We ran PBEsol on HSE06 bands with spin–orbit coupling on electrons in CuAu-ordered GaAlAs2 in P-4m2 and found that its drift mobility at room temperature is 1700 cm²/(V s), its density-of-states-weighted mobility at room temperature is 260 cm²/(V s), its diffusion coefficient D at room temperature is 44 cm²/s, its momentum scattering time (300 K) is 160 fs, its acoustic-phonon resistivity share ρac/ρ to the nearest 5% is 15 and its transport effective mass at room temperature is 0.17 mₑ.
When AgScTe2 in P-42_1m, no. 113 is calculated with r2SCAN+rVV10, the average phonon frequency of the Ag atoms is 79 cm^-1, the average phonon frequency of the Sc atoms is 165 cm^-1 and the average phonon frequency of the Te atoms is 106 cm^-1.
We ran DFT (r2SCAN) on PrFeGe3 in I4mm, no. 107 and found that its percentage lattice strain Δa/a at 1% volume dilatation is 0.35 and its linear strain along c (%) per 1% increase in volume is 0.29.
When MgZrPt2Sb2 in I-42d, no. 122 (at a temperature of 300 K) is calculated with DFT (r2SCAN), the percentage ratio of third-order to harmonic forces under classical thermal sampling is 15, the percent 4-phonon contribution to τ⁻¹ of heat-carrying phonons is 4 and the percentage contribution of tunneling to thermal conductivity is 2.